Calculated properties

Crystal  System  Theory  Electronic DOS in a window of about ±0.4 eV centered on the Fermi energy [states/eV per atom]
C14 Laves phase Ag₂K  La substituting for K, 1/12 substitution  PBEsol  0.337